[PBE] HgN2Ti (space group P3m1): lattice parameter along the a axis = 3.430 Å, lattice constant c = 5.770 Å
[PBEsol] β-Nb2N (space group P-31m): lattice parameter along the a axis = 5.262 Å, lattice constant c = 4.944 Å; vs lab value: a = 5.267, c = 4.988 Å (β)
[PBEsol] rhombohedral Bi (space group R-3m): lattice parameter along the a axis = 4.525 Å, lattice constant c = 11.62 Å, D_calc = 10.11 g/cm3, nearest-neighbor distance averaged over all atoms = 3.078 Å, minimum nearest-neighbour distance = 3.078 Å; vs lab value: a = 4.55 Å (hexagonal axes), density = 9.8 g/cm³ (native bismuth)
[r²SCAN] AsBBiIn (space group R3m), selenium at the bismuth position, with 14.3% selenium: lattice parameter along the a axis = 4.084 Å, lattice constant c = 20.38 Å, mean distance between the dopant and its 3 nearest neighbours = 2.392 Å, relative change in mean atomic volume = -0.844 %
[PBE] ordered Cd0.5Zn0.5Se (space group R3m), gold at the cadmium position, on 1 of 7 sublattice sites: lattice parameter along the a axis = 4.182 Å, lattice constant c = 20.88 Å, mean distance between the dopant and its 4 nearest neighbours = 2.591 Å, relative change in mean atomic volume = -1.003 %
[PBEsol] CoNiSi2 (space group Pmm2): lattice parameter along the a axis = 2.866 Å, unit-cell parameter b = 3.290 Å, lattice constant c = 4.705 Å
[r²SCAN] rutile F2Mg, indium at the magnesium position, on 1 of 8 sublattice sites: lattice parameter along the a axis = 4.718 Å, lattice constant c = 3.128 Å, mean distance between the dopant and its 6 nearest neighbours = 2.242 Å, relative change in mean atomic volume = 6.998 %
[r²SCAN] ω-B2W, carbon at the boron position (site 2 of 3), with 12.5% carbon: lattice parameter along the a axis = 2.929 Å, lattice constant c = 14.81 Å, mean distance between the dopant and its 3 nearest neighbours = 1.691 Å, relative change in mean atomic volume = 0.165 %